Computed values

Crystal & Space group & System & Functional & Remark & Result & measured \\
\hline
carbon & C2/m, no. 12 & -0.5% [100] uniaxial strain & r²SCAN & - & hole mass (harmonic mean over directions) 0.492 m_e; energy relative to the unstrained cell 0.599 meV/atom; uniaxial stress, positive in tension -5.865 GPa & unstrained C (diamond, Fd-3m): hole mass 0.75 m_e (300 K, density-of-states) \\
HfSi$_{5}$N$_{8}$ & I-4, no. 82 & - & vdW-DF3-opt2 & doubtful & hole mass (harmonic mean over directions) 2.071 m_e & - \\